Computed values

cubic HfO₂, (3 3 1) slab, O termination above Hf
functional: r2SCAN meta-GGA
tensile surface stress averaged over directions: 3.2 N/m

C₅Hf₄Ti (I4/m, no. 87), (0 0 1) slab, C5Hf4Ti termination above C5Hf4Ti
functional: r2SCAN meta-GGA
tensile surface stress averaged over directions: 3.3 N/m

Cd₃SSe₂ (Cc, no. 9), (0 1 0) slab, Cd₂SeS termination above Cd₂Se₂
functional: r2SCAN+rVV10
tensile surface stress averaged over directions: 0.2 N/m

rocksalt SeY, (1 0 0) slab, SeY termination above SeY
functional: r2SCAN meta-GGA
tensile surface stress averaged over directions: 2.5 N/m

Ge₃NaP₃ (Pmc2₁, no. 26), (0 1 0) slab, NaP termination above Ge
functional: r2SCAN meta-GGA
tensile surface stress averaged over directions: 0.2 N/m

double perovskite Ba₂MnMoO₆, (1 0 0) slab, half a plane of Ba termination above O
functional: r2SCAN+U
tensile surface stress averaged over directions: 1.9 N/m

AuSbTe (C2/c, no. 15), (0 0 1) slab, Sb termination above Au
functional: r2SCAN+rVV10
tensile surface stress averaged over directions: -0.5 N/m

Ge₂Ti (P6₂22, no. 180), (0001) slab, Ge2Ti termination above Ge2Ti
functional: r2SCAN meta-GGA
tensile surface stress averaged over directions: 2.2 N/m

CaIn₄Ni (Cmcm, no. 63), (1 0 0) slab, CaIn4Ni termination above CaIn4Ni
functional: r2SCAN meta-GGA
tensile surface stress averaged over directions: 1.3 N/m

AuY (Cmcm, no. 63), (0 1 0) slab, Y termination above Au
functional: r2SCAN meta-GGA
tensile surface stress averaged over directions: 1.0 N/m

Sc3PdPt2In3 (P-62m), (10-10) surface, ending in half a plane of ScPdIn over In
functional: r2SCAN meta-GGA
tensile surface stress averaged over directions: 0.8 N/m

Pd3Pb2Se2 (R-3m), (01-12) surface, ending in half a plane of PdPb2 over Se
functional: r2SCAN meta-GGA
tensile surface stress averaged over directions: 0.5 N/m